crystal & symmetry & case & functional & remark & ²⁹Si Fermi contact term [MHz] & anisotropic HF interaction constant b for ²⁹Si (defined by A∥ = a + 2b) [MHz] \\
\hline
elemental silicon-I & - & nearest-neighbor Ge$_{Si}$–Si$_{i}$ pair, charge +1, spin 1/2, about Cs symmetry, nucleus: Si with 5 Si at 2.35 to 2.47 Å, 2.41 Å from the atom with the most spin, mean of 2 alike & DD-PBE0 on HSE06 geometries & this charge is never the stable one; the isotropic part lacks core polarization & -37.6 & -2.96 \\
4H-SiC & P63mc & B on C's site, 4H polytype, charge +1, spin 1, on the quasi-cubic site of C, about Cs symmetry, nucleus: Si with 4 C at 1.88 to 1.90 Å, 3.21 Å from the atom with the most spin & DD-PBE0 on HSE06 geometries & the ground state is unsure; the isotropic part lacks core polarization & 5.46 & 0.63 \\